DFT results

cubic ZnTe (zinc telluride) (F-43m) was studied in Meep, on r²SCAN+rVV10 with the gap of HSE06, where its polarization extinction ratio (PER) of the wire grid at 193 nm equals 23.7 dB and its wire grid polarizer transmission (193 nm) equals 31 %.
AuBe5-type Ni5Hf was studied in r²SCAN+rVV10, where its magnetization M equals 0.24 μB per atom.
tetragonal Fe-Al compound Fe2Al3 (I4/mmm) was studied in r2SCAN, where its largest atom-resolved magnetic moment equals 1.23 μB, its saturation magnetic polarisation Js equals 0.00 T, its spin polarization ratio at the Fermi energy (absolute value) equals 0.00 % and its E(lowest non-FM order) − E(FM) equals -38 meV per magnetic atom.
rhombohedral Li-Mg-Cu compound LiMg3Cu8 (R3m) was studied in r2SCAN, where its ρph(300 K) along the best-conducting direction (r2SCAN, SOC-corrected where applicable) equals 6.85 μΩ·cm.
Within r²SCAN+U with independent particles and HSE06's gap, at long wavelengths, wolframite-type MnMoO4 (P2/c) (gap: HSE06, wavelength: 365, thickness: 500) is found to have a zero-frequency IPA refractive index n(0) of 2.48 and an independent-particle birefringence Δn in the long-wavelength limit of 0.273. When MnMoO4 (C2/m) is measured, the refractive index is 2.11 (mean index, strongly birefringent).
Within r²SCAN+rVV10, stannite-type silver zinc tin sulfide is found to have a theoretical minimum direct energy gap of 0.65 eV.
Within r²SCAN+U, murdochite-type MnNi6O8 (Fm-3m) is found to have a pressure derivative of the highest zone-centre vibrational frequency of 1.54 cm⁻¹ per GPa, a mode Grüneisen parameter γi for the highest zone-centre optical mode of 0.48, a pressure derivative of the highest Raman-active phonon frequency of 1.54 cm⁻¹ per GPa, a smallest zone-centre mode Grüneisen parameter γi (ω > 50 cm⁻¹) of 0.47, a bulk modulus under hydrostatic pressure of 185 GPa and a highest zone-centre vibrational wavenumber excluding the longitudinal-optical (LO) shift of 598 cm-1.
Cu2CdGeTe2S2 (Pmn21) was studied in HSE06, where its theoretical E_gap equals 1.55 eV.
Within r2SCAN, cubic Ti-Ta compound TiTa3 (Fm-3m) is found to have an incompressibility of 168 GPa.
Within r2SCAN, orthorhombic Lu2CoGe6 (lutetium cobalt germanide) (Amm2) is found to have a formation enthalpy of -0.40 eV atom⁻¹.
Within r2SCAN, Li3Nb3TeO12 (R3) is found to have a modulus of rigidity of 86 GPa and a Young's modulus of 208 GPa.
The (112) surface of La2Al7 (C2/m) was studied in r2SCAN, where its surface formation energy equals 0.96 J/m².
Within r2SCAN, orthorhombic SrGe2O5 (Cmce) is found to have a magnetization M of 0.00 μB per atom.
orthorhombic ordered MgTe0.75S0.25 (Pmm2) was studied in r2SCAN, where its theoretical E_gap equals 2.38 eV.
rhombohedral bismuth ferrite (gap: G0W0, wavelength: 193, thickness: 500) was studied in G₀W₀@r²SCAN (remark: by VASP), where its theoretical G0W0 band gap to which the spectrum is shifted equals 2.85 eV.
Within strained cells' levels (r²SCAN, without spin-orbit coupling), Ag2In2TeS3 (C2) is found to have an electron deformation potential of 4.4 eV.
orthorhombic NaTi2O4 (sodium titanium oxide) (Pnma) was studied in r2SCAN (remark: the magnetic order is undecided), where its largest atom-resolved magnetic moment equals 0.36 μB, its saturation magnetic polarisation Js equals 0.16 T, its spin polarization ratio at the Fermi energy (absolute value) equals 100 % and its E(lowest non-FM order) − E(FM) equals 3 meV per magnetic atom.
double perovskite Ba2MnMoO6 (Fm-3m) was studied in r²SCAN+U, with HSE06's ε∞, where its static dielectric constant equals 40.0.
Within r2SCAN, the (001) facet of triclinic Nd2Mo4O15 (neodymium molybdenum oxide) (P-1) (remark: perhaps lowered by a distortion) is found to have a surface formation energy of 0.50 J/m².
rhombohedral MnZrO3 (manganese zirconium oxide) (R3c) was studied in HSE06, on the structure from r²SCAN, of the electrons alone, at long wavelengths, where its n_max − n_min equals 0.045 and its refraction index equals 2.089.
Within HSE06, tetragonal LaCuOS (lanthanum copper oxysulfide) (P4/nmm) is found to have a theoretical minimum direct energy gap of 2.89 eV and a theoretical Eg^SOC of 2.89 eV. When it is measured, the band gap is 3.14 eV (tetragonal, direct) and the band gap is 3.1 eV (298 K).
Within r²SCAN0, double perovskite barium magnesium tungstate (Fm-3m) is found to have a theoretical minimum direct energy gap of 5.55 eV, a density ρ of 7.31 g/cc and an energy above the convex hull of competing phases of -52 meV atom⁻¹.
orthorhombic W2OsB2 (tungsten osmium boride) (Pnnm) (compare: mixture) was studied in PBEsol against the same mixture relaxed again, where its energy above the competing phase assemblage at the GGA-PBEsol level equals 37 meV atom⁻¹.
Within HSE06, half-Heusler SnPtTi (F-43m) is found to have a theoretical E_gap of 1.31 eV.
CaTeO3 (P21) was studied in HSE06, where its theoretical minimum direct energy gap equals 4.42 eV and its theoretical Eg^SOC equals 4.41 eV.
Within r2SCAN, tetragonal Sc4TiN5 (scandium titanium nitride) (I4/mmm) is found to have a ρ(300 K) for 8 nm × 8 nm wire (r2SCAN, SOC-corrected where applicable) of 51.5 μΩ·cm, a Drude relaxation time at room temperature (r2SCAN, with any spin-orbit correction) of 12.5 fs, a r2SCAN Ziman electron-phonon resistivity at 77 K, SOC-corrected where applicable of 2.53 μΩ·cm, a bare plasma frequency from the r2SCAN functional, after any correction for spin-orbit effects of 3.57 eV, a d ln ρe-ph/dT at room temperature (r2SCAN, SOC-corrected where applicable) of 0.444 % per K and a resistivity anisotropy ρ_max/ρ_min (r2SCAN, with any spin-orbit correction) of 2.06.
cubic AcP (actinium phosphide) (Fm-3m) (temperature: 300, mass of: P, mass: 74.9) was studied in Boltzmann equation in PET-OMat, on a structure that the potential relaxed and DFT didn't, with P's mass set to 74.9, where its mean phonon thermal conductivity at room temperature from ML-potential Boltzmann transport with mass substitution on one element equals 9.39 W/mK, its κL along the highest-κL direction with one element's mass modified (BTE, MLIP, 300 K) equals 9.39 W/mK, its smallest principal value of the MLIP-based BTE lattice thermal conductivity tensor at room temperature with the mass of one element artificially altered equals 9.39 W/mK, its ratio of κph along the most conductive direction to that along the least conductive at room temperature with one element assigned a different mass (Boltzmann transport, ML force field) equals 1.00, its mean lattice thermal conductivity κl at room temperature from Boltzmann transport using an ML potential, with all elements monoisotopic and one assigned a different mass equals 9.39 W/mK and its mean frequency-normalised phonon broadening at room temperature from Boltzmann transport using an ML force field with one element's atomic mass artificially changed equals 1.00 %.
Within r²SCAN+rVV10, tetragonal SnGa4Sb2Se (I-42m) is found to have a density ρ of 5.44 g/cc, an energy above the convex hull of competing phases of 47 meV atom⁻¹ and an atomisation energy per atom of 3.21 eV atom⁻¹.
orthorhombic Ca(N3)2 (calcium azide) (Fddd) was studied in r²SCAN+rVV10, where its formation enthalpy equals -0.26 eV atom⁻¹. Experimentally, it has a formation enthalpy of 3.5 kcal/mol (298 K).
Within r²SCAN with the coupling to phonons, hexagonal La-Pd-Al compound LaPd2Al3 (P6/mmm) is found to have an electronic specific heat coefficient γ calculated with r2SCAN of 8.80 mJ/(mol K²).
Within r2SCAN, tetragonal Zr-Rh-Cu compound ZrRh2Cu (P4/mmm) is found to have an incompressibility of 200 GPa.
rhombohedral MgOsF6 (magnesium osmium fluoride) (R-3) was studied in r2SCAN (remark: the magnetic order is undecided), where its magnetization M equals 0.25 μB per atom.